Simulation summary

When a substitutional Br impurity at the S site (BrS) (next to 6 Pb) in Pb₃Sn₂S₂Se₃ [No. 160] (25% Br) is calculated with r2SCAN meta-GGA, the length of lattice vector a is 4.271 angstrom, the cell length c is 53.90 angstrom, the average nearest-neighbor distance at the 6-coordinate dopant site is 3.331 angstrom and the relative variation of the volume per atom is 3.344 %.
We ran r2SCAN meta-GGA on Sb substituting for Ge in Sc2GeTe [P63/mmc] (1 in 8) and found that its substitutional energy is -0.43 eV.
We ran HSE06 hybrid DFT on neutral antisite K on the Cs sublattice (KCs) (site 3 of 3) in ordered Cs₁.₅K₀.₅AgSb [No. 6] (32-atom cell) and found that its theoretical widest band gap in the vicinity of the Fermi level is 1.560 eV and its theoretical occupied-unoccupied gap is 1.560 eV.
When a neutral O vacancy (VO) (site 2 of 3) in lutetium pyrogermanate (Lu₂Ge₂O₇) [No. 12] (33-atom cell, from the pure elements) is calculated with HSE06 hybrid DFT (remark: doubtful: it includes the strain energy of another functional's geometry), the energy of formation is 4.36 eV.
We ran r²SCAN+SOC on α-thorium tetrachloride(101) surface (11.5 Å film) and found that its electron affinity χ is 4.38 eV.
When Cd₂Hg₄SeS₅ [No. 1] is calculated with r2SCAN meta-GGA (remark: doubtful: the gap is so narrow that the bands may be inverted), the m_e* is 0.03 mₑ.
When BaGaAl(100) surface [No. 129] (4.4 Å film) is calculated with rSCAN (remark: doubtful: it includes the strain energy of another functional's geometry), the surface energy γ is 0.69 J/m^2.
We ran r2SCAN meta-GGA on a neutral Yb vacancy (VYb) in C15b YbCu₄In (24-atom cell) and found that its average outward breathing displacement of the defect's nearest neighbours is -0.065 angstrom and its largest host-atom relaxation distance is 0.290 angstrom.